First-principles data

HfZrO4 (space group Pc), Mg on Hf's site next to interstitial H, net spin 1 μB at charge 0 and 0 μB at charge -1, in a metastable form at charge 0 / HSE06 hybrid DFT (remark: one charge is never the lowest (negative U); the host itself traps this carrier about as well) / transition level above valence band (0/-1): 0.71 eV / transition level below conduction band (0/-1): 4.91 eV